Simulation summary

DFT (PBEsol) gives a (100) surface slab of BaIn₃Mg (thickness ≈ 7 Å, Al substituted for the outermost In) an average distance from each atom to its closest neighbor of 2.947 Å, a thickness excluding van der Waals radii of 4.799 Å and a substituent–host NN distance in the slab of 2.772 Å.

DFT (PBEsol) gives the (001) surface of LiUN2 (space group I41/amd) (11.0 Å film) an average distance from each atom to its closest neighbor of 2.171 Å, a slab thickness d between the centres of the outermost atoms of 8.124 Å and a separation of the closest pair of atoms of 2.162 Å.